| compound | space group | case | method | remark | result | measured |
|---|---|---|---|---|---|---|
| YAlO3 | Pnma | - | SCAN | - | calculated band gap Eg 6.36 eV | - |
| cubic GaSb | - | - | r2SCAN+D4 | - | hole effective mass (harmonic mean over directions) 0.064 m_0 | hole mass = 0.28 m_e |
| TiSiC2 | R3m | +2% biaxial strain in the (0001) plane, other dimensions held | r2SCAN meta-GGA | without LO-TO splitting | maximum zone-center phonon frequency (no LO-TO splitting) 740 cm-1 | - |
| SiC | Pmma | - | DFT (PBEsol) | - | calculated band gap Eg 0.00 eV | SiC (phase not stated): band gap = 3.26 eV |
| Al2NCl | - | sheet | DFT (PBE) | - | calculated Eg (direct) 2.634 eV | - |
| CsTiCl3 | P63/mmc | -1.5% biaxial strain in the (0001) plane | vdW-DF-cx | doubtful: the k-mesh, or the interpolation on it, may be too coarse | magnetic moment 0.23 μB/atom | - |
| rock-salt SnSb | - | +1% uniaxial strain along [001], other dimensions held | MACE-MPA-0 (machine-learned potential) | - | lowest optical-branch frequency at the BZ center (negative for an imaginary mode) 23.63 cm-1 | - |
| Mn3Co3Sn2 | Amm2 | -3% biaxial strain in the (001) plane | DFT-LDA | - | magnetic moment 1.06 μB/atom | - |
| Zr3GeO8 | Pmmm | - | r2SCAN meta-GGA | - | ρ 5.429 g cm⁻³; average nearest-neighbor distance 2.023 angstrom; lattice parameter a 3.174 angstrom; unit cell dimension b 6.715 angstrom; unit-cell parameter c 6.807 angstrom; mean distance between the zirconium site and the 6 closest atoms 2.088 angstrom | - |
| ordered CdS0.8Se0.2 | Cm | - | DFT (PBEsol) | - | hole effective mass (harmonic mean over directions) 0.249 m_0 | - |
| KInP2S7 | C2 | -2.25% biaxial strain in the (001) plane | HSE06@PBE | - | calculated Eg (direct) 2.992 eV | - |
| CoNi3Si8 | Cmmm | - | r2SCAN meta-GGA | - | heat of formation -0.40 eV per atom | - |
| ordered GaSe0.75S0.25 | P3m1 | - | PBE+D3(BJ) | - | heat of formation -0.60 eV per atom | - |
| Li2BiNbO6 | R-3 | - | DFT (PBEsol) | - | volume 11.2 Å³/atom | - |
| Zn2Sc2S5 | P-3m1 | - | DFT (PBEsol) | - | electron effective mass 0.38 m_0 | - |
| MnAuAl4 | I422 | - | DFT (PBE) | - | volume 16.4 Å³/atom | - |